Simulation summary

| compound | symmetry | functional | elastic Debye temperature [K] |
|---|---|---|---|
| trigonal ordered Cd<sub>0.5</sub>Zn<sub>0.5</sub>S | P3m1 | PBEsol | 268.9 |
| tetragonal CSi<sub>7</sub> | I-42m | PBEsol | 693.5 |
| orthorhombic Al<sub>3</sub>NPAs | Imm2 | PET-OMAD-S (machine-learned potential) | 494.0 |
| monoclinic InGaSTe | Pm | PBE | 160.7 |
| monoclinic In<sub>6</sub>AsSb<sub>5</sub> | Cm | PET-MAD-S 1.6 (machine-learned potential) | 199.3 |
| rhombohedral ordered HgS<sub>0.5</sub>Se<sub>0.5</sub> | R-3m | LDA | 194.6 |
| monoclinic ordered AlP<sub>0.2</sub>As<sub>0.8</sub> | Cm | MACE-MPA-0 (machine-learned potential) | 386.4 |
| tetragonal Ga<sub>3</sub>P<sub>2</sub>Sb | I-4m2 | RPBE | 336.9 |